Simulation summary

r2SCAN predicts that MgLi2SiTe4 in I-42m has a frequency of the lowest Γ-point optical mode (negative values denote imaginary frequencies) of 51.05 cm-1, a mean clamped-ion dielectric constant of 5.612 and a direction-averaged n(0) of 2.369.
PBEsol predicts that tetragonal CaRuGa₂ in P4/mmm has a frequency of the lowest Γ-point optical mode (negative values denote imaginary frequencies) of 143.9 cm-1, a ρph(300 K) in the ab plane of 34.04 μΩ·cm, a ρph(300 K) along c of 31.32 μΩ·cm, an electron-phonon mass enhancement parameter λ of 0.442 and an electron mean free path (EMFP) at 300 K of 5.958 nm.
HSE12 predicts that cubic Ni₃AuIn₄ in Im3̄m has a frequency of the lowest Γ-point optical mode (negative values denote imaginary frequencies) of 26.72 cm-1.
CHGNet 0.3.0 (machine-learned potential) predicts that cubic WSnO₄ in P2₁3 has a frequency of the lowest Γ-point optical mode (negative values denote imaginary frequencies) of -37.16 cm-1.
PBEsol predicts that tetragonal Sr₂AlO₃H in I4mm has a frequency of the lowest Γ-point optical mode (negative values denote imaginary frequencies) of 129.3 cm-1, a mean clamped-ion dielectric constant of 3.891, a direction-averaged n(0) of 1.973 and a birefringence Δn (ne − no) of 0.028.
MACE-MPA-0 (machine-learned potential) gives corundum V2O3 in R-3c (-3% biaxial strain in the (10-10) plane, other dimensions held) a frequency of the lowest Γ-point optical mode (negative values denote imaginary frequencies) of 184.4 cm-1.
HSE06 predicts that trigonal Cu₂TiAs₂ in P3̄m1 (on the lattice of Cu2HfAs2) has a frequency of the lowest Γ-point optical mode (negative values denote imaginary frequencies) of 83.03 cm-1.
r2SCAN gives orthorhombic Sc₄AsSe₃ in Cmmm (+3% biaxial strain in the (001) plane) a frequency of the lowest Γ-point optical mode (negative values denote imaginary frequencies) of 87.23 cm-1.
HSE12 predicts that cubic FeRuRhGe in F4̄3m has a frequency of the lowest Γ-point optical mode (negative values denote imaginary frequencies) of 202.2 cm-1.
HSE06 gives GeSi3 in P2/m (-0.5% biaxial strain in the (010) plane) a frequency of the lowest Γ-point optical mode (negative values denote imaginary frequencies) of 83.03 cm-1.
MACE-MPA-0 (machine-learned potential) gives AlB2-type ZrB₂ in P6/mmm a frequency of the lowest Γ-point optical mode (negative values denote imaginary frequencies) of 405.9 cm-1.
HSE06 predicts that BiSbO4 in I41/a (on the lattice of BiVO4) has a frequency of the lowest Γ-point optical mode (negative values denote imaginary frequencies) of 53.59 cm-1.